The neutral Cu(i) defect in SnCd2GeAs4 (I-42m) (supercell of 32 atoms) was studied in r²SCAN+SOC, where its mean density of states in a window of roughly ±0.4 eV centred on E_F equals 0.131 states/eV per atom.